First-principles data

When a Pt atom (bonded to 1 H at 1.58 Å and 9 Pt at 2.68 to 3.08 Å; bonded to the added H; in the electrode's outer plane) at H on O's site (1.7 Å into the monoclinic HfO2(010) from the electrode's outer plane) in a stack of monoclinic HfO2(010) between Pt(111) electrodes is calculated with PBEsol ΔSCF on r2SCAN geometries (remark: atoms' shifts narrowly missed their lab check; one small model of the interface), the Pt 4f core-electron binding energy (CEBE) minus its mean inside the electrode without the defect is 0.61 eV, the initial-state component of the Pt 4f binding-energy shift, referenced to the average peak position inside the electrode in the defect-free structure is 0.25 eV and the Pt 4f BE shift due to core-hole screening, relative to the mean line inside the electrode with the defect absent is 0.36 eV.